formula	symmetry	system	theory	remark	result
hexagonal Ru<sub>5</sub>Ir	P-62m, no. 189	(10-10) facet, 16.2 Å film	r2SCAN	-	surface energy 3.69 J/m2
rhombohedral InCrO<sub>3</sub>	R-3, no. 148	neutral interstitial H, 40-atom cell, from the pure elements	HSE06	doubtful: it includes the strain energy of another functional's geometry	defect formation energy 1.60 eV
Ge5Si	P21/m	(010) surface, 6.0 Å film, hydrogen-capped	r2SCAN	-	surface energy relative to the bulk and H2 molecules 0.287 J/m²
triclinic CoNiPt<sub>2</sub>	P-1, no. 2	-	PBEsol	-	net moment 0.84 μB/atom
orthorhombic InGa<sub>5</sub>P<sub>3</sub>As<sub>3</sub>	Pmm2, no. 25	Si on the As site (site 1 of 2), 1 in 6	PBEsol	-	substitution energy 1.35 eV
cubic Rh<sub>6</sub>SnSb	Fm-3m, no. 225	-	r2SCAN	-	lattice constant a 7.851 Å
BaSeS	Cmcm	sheet, 1 layer	HSE06+BSE	-	binding energy of the lowest direct exciton 1.101 eV; energy of the lowest bright exciton 2.132 eV
Zr4GaSb	P4/mcc	neutral Sb vacancy, 24-atom cell, from the pure elements	r2SCAN	-	defect formation energy 2.32 eV
TaPt3S4Se4	P3m1	Te substituting for S (site 4 of 4), 1 in 12	rVV10	-	density of states within about 0.4 eV of the Fermi level 0.275 states/eV per atom
Zr2CoGe	P21/m	(001) surface, 13.7 Å film	PET-OMat-S (machine-learned potential)	-	surface energy 1.51 J/m2
tetragonal AuAgIn	P4/nmm, no. 129	(001) facet, 8.7 Å film	r2SCAN	doubtful	work function 4.55 eV
orthorhombic VW<sub>2</sub>GeSi<sub>5</sub>	Fmm2, no. 42	(100) facet, 9.0 Å film	MACE-MPA-0 (machine-learned potential)	-	surface energy 1.77 J/m2
orthorhombic La<sub>3</sub>CuO<sub>6</sub>	Cmc2<sub>1</sub>, no. 36	neutral La self-interstitial, 40-atom cell, from the pure elements	PBEsol	doubtful	defect formation energy -5.81 eV
hexagonal Ti<sub>3</sub>Al	P6<sub>3</sub>/mmc, no. 194	Pd on the Al site, 1 in 6	PET-OMat-S (machine-learned potential)	-	substitution energy 0.29 eV
tetragonal VMo<sub>8</sub>	I4/mmm, no. 139	neutral vanadium on the Mo site (next to 8 Mo), 27-atom cell, Mo-rich	PBEsol	-	defect formation energy 0.00 eV
orthorhombic Ca<sub>2</sub>PtPd<sub>3</sub>Si<sub>4</sub>	C222, no. 21	-	r2SCAN	-	density of states within about 0.4 eV of the Fermi level 0.409 states/eV per atom